crystal & symmetry & functional & net magnetization [Bohr magnetons per atom] \\
\hline
Na₈BeAl₄Si₇O₂₄Cl₂ & P-4 & r²SCAN & 0.00 \\
KAu₃Cd₄ & P4/mmm & r²SCAN & 0.00 \\